Simulation summary

crystal, system, theory, remark, minimum Si–O bond length [Å], longest Si–O bond [Å], distance from surface Si to the bonded F atom of the adsorbate [Å]
"SiO₂ (amorphous, dried, strained and exposed Si, free OH: 1.4/nm²)", "surface Si atom (bonded to 3 O, and to F of the adsorbate; 1.5 Å below the adsorbate-free surface's top heavy atom) beside reacted BF3 (split into BF2 (on O) and F (on Si)), coverage = 0.69/nm2", r²SCAN+rVV10, "one small patch, and a learned potential made the glass; the surface is metastable, as it has a lower form; other products may be lower", 1.61, 1.62, 1.58